Computed values

H-terminated Si(110) (one H per surface Si atom), etch step (*Si)(*SiH)2SiH + HCl(g) → (*SiH)2SiHCl + *SiH (HCl breaking the Si-Si back bond), 1.25 nm² slab model by transition-state theory on r2SCAN+rVV10 (remark: this method missed its lab check on barriers) => log10 of the rate of crossing the barrier in s⁻¹ (from the gas at 1 Torr, per free site, 25 °C) -30.7, log10 of the rate of crossing the barrier in s⁻¹ (from the gas at 1 Torr, per free site, 250 °C) -16.2, log10 of the rate of crossing the barrier in s⁻¹ (from the gas at 1 Torr, per free site, 600 °C) -8.3, log10 of the rate constant of crossing the barrier in s⁻¹ (from the adsorbed state, 25 °C) -24.0
SiO2(101) surface (α-cristobalite) bearing 4.9 OH/nm² as single silanols, reaction O-WF5* + Si2H6 → O-WHF4* + SiH2(SiH3)F (ligand swap with a co-reactant; following O-H* + WF6 → O-WF5* + HF; the grafted W is bonded to one O of the surface), lateral cell area of 1.63 nm² by transition-state theory on RPBE//r2SCAN+rVV10 (remark: not checked against measurements) => log10 of the rate of crossing the barrier in s⁻¹ (from the gas at 1 Torr, per free site, 100 °C) -21.3, log10 of the rate of crossing the barrier in s⁻¹ (from the gas at 1 Torr, per free site, 200 °C) -16.7, log10 of the rate of crossing the barrier in s⁻¹ (from the gas at 1 Torr, per free site, 300 °C) -13.6, log10 of the rate of crossing the barrier in s⁻¹ (from the gas at 1 Torr, per free site, 400 °C) -11.5